r2SCAN gives scandium diffusing by the vacancy mechanism in palladium silicide (Pd2Si) in P-62m (Pd-site substitutional–vacancy pair, vacancy also on the Pd site) (remark: not checked against measurements; activation energies built on it missed their lab check) a migration barrier (within the (001) plane) of 1.18 eV, a upper bound on the migration barrier (in all three dimensions) of 1.95 eV and a top of the highest hop in which the guest moves (above the lowest guest-vacancy pair) of 0.93 eV.

r2SCAN gives silver diffusing by the vacancy mechanism in nickel disilicide (NiSi2) in Fm-3m (initial configuration Ag on Ni site plus V(Ni), ground-state pair has Ag shifted to the Si site) (remark: not checked against measurements; an upper bound; activation energies built on it missed their lab check) a migration barrier (in all three dimensions) of 3.70 eV and a top of the highest hop in which the guest moves (above the lowest guest-vacancy pair) of 3.48 eV.

optB86b-vdW on r²SCAN geometries gives migration of the silver interstitial in niobium carbide (NbC) in Fm-3m (remark: not checked against measurements) a migration barrier (in all three dimensions) of 3.36 eV, a solution energy at the highest saddle (against bulk Ag) of 12.06 eV, an energy of the true interstitial above the lowest form, where it takes a host atom's site of 1.51 eV and a migration barrier as a true interstitial, never resting on a host atom's site of 1.85 eV.

r2SCAN predicts that indium diffusing by the vacancy mechanism in niobium trialuminide (NbAl3) in I4/mmm (Al-site substitutional–vacancy pair, vacancy also on the Al site) (remark: not checked against measurements; activation energies built on it missed their lab check) has a migration barrier (within the (001) plane) of 1.04 eV, a upper bound on the migration barrier (in all three dimensions) of 1.55 eV and a top of the highest hop in which the guest moves (above the lowest guest-vacancy pair) of 0.93 eV.